Computed values

r2SCAN+rVV10 gives magnesium-doped HfO2 in the polar Pca2_1 phase, Mg on 6.25% of cation sites with compensating V_O on 3.12% of O sites ((001)-oriented film at -2% biaxial strain, single Hf30Mg2O62 special quasirandom structure) a mean Born charge of magnesium of 2.25 e, a mean Born charge of hafnium of 5.15 e and a mean Born charge of oxygen of -2.56 e.
r2SCAN+rVV10 gives Mg/Mo co-substituted HfO2 (monoclinic, P21/c) with cation fractions of 3.12% and 3.12%, respectively (stress-free, Hf30MgMoO64 SQS supercell, one configuration) a mean Born charge of magnesium of 2.39 e, a mean Born charge of hafnium of 5.16 e, a mean Born charge of molybdenum of 6.31 e and a mean Born charge of oxygen of -2.55 e.